DFT results

Calculations on a surface Hf atom (bonded to 4 O and 2 F, and to N of the adsorbate; 0.9 Å below the adsorbate-free surface's top heavy atom; one of 2 alike) beside intact adsorbed Hf(NMe2)4 on fluorinated monoclinic HfO2(001), with 7.6 bridging F per nm² (coverage 0.95 per nm²) with r²SCAN+rVV10 (remark: one of several forms of this termination; the surface is metastable, as it has a lower form) yield a smallest bonded Hf–O distance of 1.94 Å, a Hf-O bond length (max) of 2.42 Å, a smallest bonded Hf–F distance of 2.11 Å, a Hf-F bond length (max) of 2.15 Å and a distance from surface Hf to the bonded N atom of the adsorbate of 2.32 Å.